{"compound": "AlAsGa5P5", "space_group": "Cm, monoclinic", "system": "biaxial ε∥ = +0.5%, (001) plane", "method": "HSE06@PBE", "calculated Eg^dir [eV]": 1.649}
{"compound": "I2MgO6", "space_group": "P3, trigonal", "system": "biaxial ε∥ = +0.8%, (0001) plane", "method": "HSE06@PBE", "calculated Eg^dir [eV]": 4.880}